Calculated properties

ReRh2 (#63), 5 GPa
functional: PET-OMat-S (machine-learned potential)
softest optical mode frequency at q = 0 (negative if unstable): 93.18 1/cm

ordered Ge0.6Si0.4 (#166), +4.5% equibiaxial strain in (0001)
functional: LDA
softest optical mode frequency at q = 0 (negative if unstable): 53.67 1/cm